## otherwise H-covered Ge(001)-2×1, reaction BCl3(g) → BCl2* + Cl* (dissociative adsorption) at the two atoms of one dimer (bare Ge and bare Ge), 2.56 nm² cell
r²SCAN+rVV10 results
ZPE contribution to the adsorption energy of the precursor state before reaction: 0.01 eV
difference in zero-point energy between the product and the separated reactants (product minus reactants): 0.02 eV

## elementary step AlH(CH3)* → AlH* + CH3* over Al/Cu-terminated η2-CuAl(001) with lattice axes ordered b < c < a
harmonic transition-state theory on r²SCAN+rVV10//rev-vdW-DF2 results
remark: the same calculation in rev-vdW-DF2 missed its lab check on barriers; the barrier may be too low, as DFT didn't follow the whole path
log₁₀ of the forward rate constant k_f (s⁻¹) at 200 °C: 2.9
log₁₀ of the forward rate constant k_f (s⁻¹) at 300 °C: 4.5
log₁₀ of the forward rate constant k_f (s⁻¹) at 400 °C: 5.6
log10 of the backward rate constant in site⁻¹ s⁻¹ at 300 °C and unit coverages: 5.8

## Sn-O bond cleavage of the Sn(CH3)(OH)2-OSn(OH)2CH3 cluster for a tin-oxo resist, by H2PO4⁻ anion in aqueous solution, 3 further explicit waters, etchant at 1 mol/L, a path on which the metal first binds the new group
r²SCAN-D4/SMD//B3LYP-D4 results
remark: this method missed its lab check; includes the metal's uptake of water; the metal may hold too few waters; forms with a further bridge, which can be much lower, were left out
relative Gibbs energy of TS1 (Sn-O formation, 25 °C, separated reactants taken as zero): -18.4 kJ/mol
ΔG of the second intermediate vs. separated reactants (bond intact, new ligand other than H2O on the metal, 25 °C): -52.5 kJ/mol
product-complex free energy at 25 °C, referenced to the free reactants: -34.4 kJ/mol

## amorphous phase of In-Ga-Zn-O with 2:1:1 cation stoichiometry, O atom (bonded to 4 In; 3.11 Å from the defect) at an O vacancy (charge 0; the missing O was bonded to 3 In and 1 Zn; nearest metals Zn at 1.5 Å, In at 2.1 Å, In at 2.1 Å, In at 2.6 Å and In at 3.5 Å)
DFT-r2SCAN results
remark: such values missed their lab check; a learned potential made the glass; it may ionize in a larger cell; the sign means little, as η is near 1
NQCC C_Q for ¹⁷O: -2.31 MHz
quadrupole asymmetry parameter η: 0.93